[r2SCAN meta-GGA] Al2O3 [C2/c], (111) surface: E_surf = 1.59 J m⁻² [experimental value: Al2O3 (phase not stated): mean surface energy 0.905 J/m² (face)]
[r2SCAN meta-GGA] TlSr2InV2O10 [P-1], neutral O vacancy, O-rich: formation energy E_f = 1.72 eV
[r2SCAN+rVV10] Cu₂FeInSe₄ [I4̄2m]: elongation of the equilibrium morphology = 1, equilibrium crystal shape (ECS) flatness = 1.28, average surface energy of the equilibrium crystal shape = 0.58 J m⁻², E_f of a 5 nm nanoparticle = -0.311 eV/atom
[r2SCAN meta-GGA] SrBe₂N₂ [P4/mbm]: B_0 = 112 GPa